Computed values

O vacancy plus F close to the interface between monoclinic-phase HfO2(001) and amorphous SiO2, depth in a-SiO2 = 6.2 Å, relative to interface 1; TASK (remark: one site in one model; shallow levels aren't counted); stable charge state (E_F at VBM of monoclinic HfO2) 1 e; equilibrium charge state q for E_F at the monoclinic HfO2 CBM -1 e